First-principles data

* lithium orthovanadate (#121): r2SCAN+rVV10 density 2.72 g/cm³, energy above competing phases 17 meV/atom, cohesive energy 5.21 eV/atom
* MgZr$_{3}$Sn$_{3}$O$_{13}$ (#173), hydrogen interstitial (H$_\text{i}$): the study of a defect (r2SCAN, against HSE06's band edges, with one trapped carrier's self-interaction removed) defect's formation energy in mid-gap, under the growth that favours it -0.08 eV
* Ta$_{15}$C$_{13}$ (#71): r²SCAN net moment 0.00 μB/atom
* Y$_{3}$Ga$_{2}$ (#127): r²SCAN net moment 0.00 μB/atom
* (001) lanthanum oxyiodide surface (#129): r²SCAN surface energy 0.03 J/m2
* Sc$_{2}$CoGa (#225): r²SCAN net moment 0.00 μB/atom
* Mg21Ti6O26 (Fm-3m): HSE06 calculated band gap 1.28 eV
* (110) LaGaN surface (#129): LDA surface energy 0.69 J/m2
* Ag7S4 (P21): r²SCAN density 6.57 g/cm³, energy above competing phases 48 meV/atom, cohesive energy 2.97 eV/atom, states at Fermi level 0.42 per eV per atom
* W26C27 (Amm2): r²SCAN bulk modulus 381 GPa
* Ta$_{13}$W$_{6}$Pb (#139): PBEsol volume 17.5 Å³/atom
* K2ZrO2(O2) (Cmcm): r²SCAN density 3.35 g/cm³, energy above competing phases 61 meV/atom, cohesive energy 4.97 eV/atom
* RbBaSbO$_{4}$ (#62): r²SCAN net moment 0.00 μB/atom
* Li2MnTe2 (P-3m1): r²SCAN largest atomic moment 4.57 μB, magnetisation 0.00 T, lead of parallel spins over the best other order -4 meV per magnetic atom
* CsTh2P3 (P-3m1): HSE06 volume 30.7 Å³/atom
* Ta3Co3GaSiAs (C2221), (311) surface, no spin: r²SCAN (remark: may be polar) surface energy 2.51 J/m2